First-principles data

formula; space group; system; method; remark; result
cubic Al₄Sb₃As; P4̄3m; B(As), an ordered alloy, with the pure elements as reservoirs; r2SCAN+rVV10 with HSE06 band edges; not checked against measurements; "formation energy with Fermi level in mid gap 3.08 eV; most stable charge with Fermi level in mid gap -2 e"
cubic CdMg₃Te₄; P4̄3m; Re(Cd), an ordered alloy, with the pure elements as reservoirs; HSE06; "a hybrid suits this metal reservoir poorly; not checked against measurements"; "formation energy with Fermi level in mid gap 4.18 eV; most stable charge with Fermi level in mid gap 0.00 e; formation energy with Fermi level at valence band top (charge +2) 2.92 eV; formation energy with Fermi level at valence band top (charge +1) 3.28 eV; formation energy with Fermi level at valence band top (charge 0) 4.18 eV"
sphalerite ZnTe; -; Bi(Te), with the pure elements as reservoirs; rev-vdW-DF2 with HSE06 band edges; not checked against measurements; "formation energy with Fermi level in mid gap 1.53 eV; most stable charge with Fermi level in mid gap -1 e"
MgZn7Se8; F-43m; Si on Se's site, an ordered alloy, on the 16e site with 4 Zn neighbours at a mean 2.47 Å, with the pure elements as reservoirs; r2SCAN with HSE06 band edges + a polaron self-interaction correction; not checked against measurements; "formation energy with Fermi level in mid gap 4.33 eV; most stable charge with Fermi level in mid gap -1 e"
ZrHfO₄; Cmmm; Ca(Hf), with the pure elements as reservoirs; HSE06; "a hybrid suits this metal reservoir poorly; not checked against measurements"; "formation energy with Fermi level in mid gap 3.52 eV; most stable charge with Fermi level in mid gap -2 e; formation energy with Fermi level at valence band top (charge +1) 6.84 eV; formation energy with Fermi level at valence band top (charge -2) 8.87 eV"
zircon-type ZrSiO₄; -; La(Zr), with the pure elements as reservoirs; HSE06; "a lower state may be missing; a hybrid suits this metal reservoir poorly; not checked against measurements"; "formation energy with Fermi level in mid gap 1.66 eV; most stable charge with Fermi level in mid gap -1 e; formation energy with Fermi level at valence band top (charge +1) 3.94 eV; formation energy with Fermi level at valence band top (charge -1) 4.89 eV"
rhombohedral TiZrPb₂O₆; R3m; Ir(Pb), on the 3a site with 9 O neighbours at a mean 2.77 Å, in the growth that favours it most, with chemical potentials relative to the elements of 0 eV for Ir and -0.98 eV for Pb; r2SCAN with HSE06 band edges; "a lower state may be missing; not checked against measurements"; formation energy with Fermi level in mid gap 2.51 eV
triclinic Ge₄SeS₃; P1̄; La(Ge), an ordered alloy, on the 2i site with 3 S neighbours at a mean 2.44 Å, with the pure elements as reservoirs; r2SCAN+rVV10 with HSE06 band edges; "not converged with the cell's size; not checked against measurements"; "formation energy with Fermi level in mid gap -4.46 eV; most stable charge with Fermi level in mid gap 1 e"
rhombohedral AlLaO₃; -; Y(La), with the pure elements as reservoirs; r2SCAN with HSE06 band edges; not checked against measurements; "formation energy with Fermi level in mid gap 0.30 eV; most stable charge with Fermi level in mid gap 0.00 e"
stibnite Sb₂S₃; -; Te(S), on the 4c site with 3 Sb neighbours at a mean 2.63 Å, with the pure elements as reservoirs; rev-vdW-DF2 with HSE06 band edges; "a lower state may be missing; not checked against measurements"; "formation energy with Fermi level in mid gap 0.56 eV; most stable charge with Fermi level in mid gap 0.00 e"
triclinic Ge₄Se₃S; P1̄; Bi(Ge), an ordered alloy, on the 2i site with 1 S + 2 Se neighbours at a mean 2.53 Å, with the pure elements as reservoirs; r2SCAN+rVV10 with HSE06 band edges; not checked against measurements; "formation energy with Fermi level in mid gap 0.21 eV; most stable charge with Fermi level in mid gap 1 e"
cubic AlGa₃P₄; P4̄3m; W(Al), an ordered alloy, with the pure elements as reservoirs; rev-vdW-DF2 with HSE06 band edges; not checked against measurements; "formation energy with Fermi level in mid gap 3.62 eV; most stable charge with Fermi level in mid gap 0.00 e"
luzonite AlGa₃As₄; -; Na(Ga), an ordered alloy, with the pure elements as reservoirs; r2SCAN with HSE06 band edges; not checked against measurements; "formation energy with Fermi level in mid gap 1.93 eV; most stable charge with Fermi level in mid gap -2 e"
rhombohedral Bi₃SbTe₆; R3̄m; Ge(Te), an ordered alloy, on the 6c site with 3 Bi neighbours at a mean 3.07 Å, with the pure elements as reservoirs; r2SCAN+rVV10 with HSE06 band edges; not checked against measurements; "formation energy with Fermi level in mid gap 1.70 eV; most stable charge with Fermi level in mid gap -2 e"
tetragonal AlInP₂; P4̄m2; I(P), with the pure elements as reservoirs; rev-vdW-DF2 with HSE06 band edges; not checked against measurements; "formation energy with Fermi level in mid gap 1.88 eV; most stable charge with Fermi level in mid gap 2 e"
Al8SbAs7; F-43m; K on Al's site, an ordered alloy, on the 16e site with 4 As neighbours at a mean 2.48 Å, with the pure elements as reservoirs; r2SCAN with HSE06 band edges + a polaron self-interaction correction; "not converged with the cell's size; not checked against measurements"; "formation energy with Fermi level in mid gap 3.09 eV; most stable charge with Fermi level in mid gap -1 e"